{"compound": "Ti7C2N5(001)", "space_group": "C2/m, #12", "system": "13.2 Å thin film", "method": "DFT (PBE)", "E_vac − E_F [eV]": 2.97}
{"compound": "Co(001)", "space_group": "Fd-3m, #227", "system": "5.9 Å thin film", "method": "DFT (PBE)", "E_vac − E_F [eV]": 4.05, "measured": "Co (phase not stated): work function 5 eV (typical literature value)"}
{"compound": "NbRu2Al", "space_group": "Fm-3m", "system": "(110) surface, 8.7 Å film", "method": "DFT (PBE)", "E_vac − E_F [eV]": 4.48}
{"compound": "MnP-type PdSi(001)", "space_group": "Pnma, #62", "system": "9.3 Å thin film", "method": "DFT (PBE)", "E_vac − E_F [eV]": 4.70}